DFT results

With r2SCAN, we obtain for monoclinic Ca8PtZn2 [Cm] an atomic volume of 32.9 Å³ per atom.
Calculations on hexagonal Ba5Mg18Si13 [P-62m] with r2SCAN yield an average Ba Bader charge of 1.18 e, an average Mg Bader charge of 1.52 e and an average Si Bader charge of -2.56 e.
With r2SCAN, we obtain for monoclinic AgBi5Nb4O18 [Cm] a compression modulus of 67 GPa.
Calculations on monoclinic DyBiBr6 [C2] with r²SCAN+rVV10 yield a 5d-projected electron count per Dy site in the occupied bands of 1.7, a 6s-projected electron count per Bi site in the occupied bands of 2.0, a VBM-referenced center of mass of the occupied Bi 6s partial DOS of -9.19 eV, a 6p-projected electron count per Bi site in the occupied bands of 2.0, a 4p-projected electron count per Br site in the occupied bands of 5.3 and a VBM-referenced center of mass of the occupied Br 4p partial DOS of -1.46 eV.
With r2SCAN, we obtain for Ni7Zn6Ge2 [Fd-3m] an atomic volume of 12.2 Å³ per atom.
With r2SCAN, we obtain for tetragonal Ca2Zn3Ga4Al [P-4m2] an imaginary part of the dielectric constant due to interband transitions at 3 eV of 21 and an imaginary part of the dielectric constant due to interband transitions at 5 eV of 5.6.
Calculations on orthorhombic Hf2Ga3 [Fdd2] with r2SCAN yield a shear modulus μ of 73.3 GPa, a tensile modulus of 185 GPa, a Poisson's coefficient ν of 0.26, a D_calc of 10.8 g/cm^3, a bulk modulus −V(∂P/∂V) of 129 GPa and a universal elastic anisotropy index of 0.12.
Calculations on Hf2PdPt3 [Pmc21] with r2SCAN yield a lightness in the CIE L*a*b* color space of 76, an a* (CIELAB colour) of 3, a colour coordinate b* of 7 and a CIELAB chroma C* of 7.
Calculations on tetragonal Sc5Ni2Ge [I4/mcm] with r2SCAN yield an ε1 at 633 nm of -2.5 and an optical dielectric constant (imaginary part, 633 nm) of 17.
Calculations on monoclinic zinc pyroarsenate [C2/c] with HSE06 yield a calculated band-gap energy of 4.17 eV.
Calculations on monoclinic Eu(NH3)2Cl2 [C2/m] with r²SCAN+rVV10 yield a 5d-projected electron count per Eu site in the occupied bands of 0.8, a VBM-referenced center of mass of the occupied Eu 5d partial DOS of -5.70 eV, a 4f-projected electron count per Eu site in the occupied bands of 7.0, a VBM-referenced center of mass of the occupied Eu 4f partial DOS of -0.10 eV, a 2p-projected electron count per N site in the occupied bands of 4.3 and a VBM-referenced center of mass of the occupied N 2p partial DOS of -8.25 eV.
With r2SCAN, we obtain for monoclinic Zr2Ti4C3S3 [C2/c] a 4d-projected electron count per Zr site in the occupied bands of 3.0, a 3d-projected electron count per Ti site in the occupied bands of 2.8, a Ti 3d-band center vs. EF (occupied states) of -3.04 eV, a 2p-projected electron count per C site in the occupied bands of 3.4, a C 2p-band center vs. EF (occupied states) of -3.58 eV and a 3p-projected electron count per S site in the occupied bands of 4.7.
With r²SCAN+rVV10, we obtain for IrSF [R3m] an E_form of -0.97 eV per atom.
With r2SCAN, we obtain for tetragonal HfTi2Pd4Sb4 [I-42m] a compression modulus of 116 GPa.
Calculations on monoclinic BiPCl [C2/m] with r2SCAN yield a r2SCAN band gap without spin-orbit coupling of 0.76 eV.
With r2SCAN, we obtain for tetragonal YNi2Ge2 [P4/nmm] a 4p-projected electron count per Ge site in the occupied bands of 3.1 and a Ge 4p-band center vs. EF (occupied states) of -3.60 eV.
Calculations on tetragonal Ti12PdZn3 [P4/mmm] with r2SCAN yield an E_form of -0.13 eV per atom.
Calculations on orthorhombic Y2AlSn2 [Immm] with r2SCAN yield an abs. cross section per particle volume (small sphere in water, 400–700 nm) of 14 μm²/μm³ and an abs. cross section per particle volume (small sphere in water, 700–1350 nm) of 5.1 μm²/μm³.
With r²SCAN+rVV10, we obtain for monoclinic C4H2N4S4 [C2/c] a DOS effective mass md* of the conduction band of 7.9 m_0, a conduction-band effective DOS at 300 K of 5.5e+20 cm⁻³, an energy separation to the next conduction band of 0.03 eV, a mh* of 8.8 m_0, a valence-band density-of-states effective mass of 12 m_0 and a valence-band effective DOS at 300 K of 1e+21 cm⁻³.
Calculations on orthorhombic Mg2NbN3 [Cmc2_1] with r2SCAN yield a r2SCAN band gap without spin-orbit coupling of 3.06 eV.
With r²SCAN+U shifted to the HSE06 gap, we obtain for V4O5F7 [P1] a calculated optical absorption onset relative to Eg of 0.10 eV, a threshold energy for direct absorption of 10 per micrometer of 3.13 eV, a direct-transition absorption coefficient α(589 nm) of 0.00 per μm and an ideal solar cell efficiency for a 0.5 μm thick absorber with direct absorption only of 7.1 %.
Calculations on cubic NaLiMgGe [F-43m] with r2SCAN yield an energy separation between the two highest valence bands of 0.00 eV.
Calculations on orthorhombic AgAlP2S6 [Fdd2] with r2SCAN yield an atomic volume of 22.4 Å³ per atom.
With r2SCAN, we obtain for orthorhombic VNiRuPt [Pmmm] a 11 component of the elastic stiffness tensor in Voigt notation of 322 GPa, a 12 component of the elastic stiffness tensor in Voigt notation of 192 GPa, a 13 component of the elastic stiffness tensor in Voigt notation of 156 GPa, a 22 component of the elastic stiffness tensor in Voigt notation of 334 GPa, a 23 component of the elastic stiffness tensor in Voigt notation of 144 GPa and a 33 component of the elastic stiffness tensor in Voigt notation of 387 GPa.